First-principles data

| crystal | system | functional | remark | result |
|---|---|---|---|---|
| Ru(CO)2* → Ru(CO)* + CO* on Ru(0001) with 7.9 CO/nm² preadsorbed | lateral cell area: 1.02 nm² | r2SCAN+rVV10//rev-vdW-DF2 | this method puts whole depositions too far uphill; an adsorbed state may be short-lived | reaction energy (each species adsorbed separately) 0.12 eV |
| OH-terminated amorphous HfO2 (6.7 OH nm⁻²) | reaction triazole → C2H2N3* + H* (by N-H scission; triazole = 1,2,4-triazole), slab cell with a surface area of 1.19 nm² | optB88-vdW//r2SCAN+rVV10 | not checked against measurements; one patch of a glass that a learned potential made | reaction energy (from the separated reactants to the adsorbed products) -1.12 eV |
| Si(100)-(2×1), with one H on each dimer atom | reaction Mo(MeCp)(CO)2(NO) → Mo(CO)2(NO)* + MeCp* (opening one of the surface's Si-Si bonds; Mo(MeCp)(CO)2(NO) = dicarbonyl(methylcyclopentadienyl)(nitrosyl)molybdenum), 1.18 nm² cell | r2SCAN+rVV10 | not checked against measurements | reaction energy (from the separated reactants to the adsorbed products) 1.81 eV |
| organosilicate glass (SiCOH) with one methyl group to each Si (modelled as Si22C22O33H66) | reaction Si-O + H2 → Si-H + H-O of one molecule with one Si-O bond, at one 1.63 Å bond picked as typical, with the attacked Si bonded to 3 O and 1 C, and the leaving O to 2 Si at an angle of 148° to the bond | rev-vdW-DF2 on r2SCAN+rVV10 geometries | the same calculation in r2SCAN+rVV10 missed its lab check on reaction energies; the glass is a bond-switching model | reaction energy (from the free gas and the empty glass, negative if favourable) 1.27 eV |